According to r2SCAN+rVV10, perovskite SrTiO3 with 4 Sr replaced by Ca in a supercell of 8 formula units (one quasi-random cell, (110) film at -2% biaxial strain, space group Pm) (remark: not checked against measurements; for one orientation of the dopants) has an effective coordination number of Ca of 8.1, a largest displacement of Ca from its ideal site of 0.43 Å, a mean bond length of Ti of 1.928 Å, a shortest bond of Ti of 1.829 Å, an effective coordination number of Ti of 5.7 and a largest displacement of Ti from its ideal site of 0.17 Å.

According to r2SCAN+rVV10, calcium-doped HfO2, monoclinic P21/c polymorph, 6.25% cation-site substitution, 3.12% of O sites vacant as compensation (on a (001) polar-phase template at -2% epitaxial strain, in its own energetically favored orientation, one Hf30Ca2O62 quasirandom configuration) has an effective coordination number of Ca of 5.7, a mean bond length of Ca of 2.242 Å, an effective coordination number of Hf of 6.5, a mean bond length of Hf of 2.102 Å, an effective coordination number of O of 3.4 and a mean bond length of O of 2.107 Å.

At the r2SCAN+rVV10 level, calcium-doped ZrO2, monoclinic P21/c polymorph, 3.12% cation-site substitution, 1.56% of O sites vacant as compensation (on a (111) polar-phase template at +1% epitaxial strain, in its own energetically favored orientation, one Zr31CaO63 quasirandom configuration) shows an effective coordination number of Ca of 5.9, a mean bond length of Ca of 2.275 Å, an effective coordination number of Zr of 6.6, a mean bond length of Zr of 2.133 Å, an effective coordination number of O of 3.3 and a mean bond length of O of 2.131 Å.

At the r2SCAN+rVV10 level, P21/c-phase HfO2 doped with calcium (3.12% of cations), with oxygen vacancies on 1.56% of oxygen sites for charge compensation and on another 1.56% without compensation (0 GPa, Hf31CaO62 quasirandom supercell, single configuration) shows an effective coordination number of Ca of 5.9, a mean bond length of Ca of 2.265 Å, an effective coordination number of Hf of 6.5, a mean bond length of Hf of 2.122 Å, an effective coordination number of O of 3.4 and a mean bond length of O of 2.125 Å.

At the r2SCAN+rVV10 level, Ca-doped, O-deficient tetragonal Hf0.5Zr0.5O2 (P42/nmc) with Ca on 3.12% of cation sites and compensating vacancies on 1.56% of O sites (on a (001) polar-phase template at -3% epitaxial strain, in its own energetically favored orientation, one Zr16Hf15CaO63 quasirandom configuration) shows an effective coordination number of Ca of 6.7, a mean bond length of Ca of 2.292 Å, an effective coordination number of Hf of 6.5, a mean bond length of Hf of 2.119 Å, an effective coordination number of Zr of 6.7 and a mean bond length of Zr of 2.138 Å.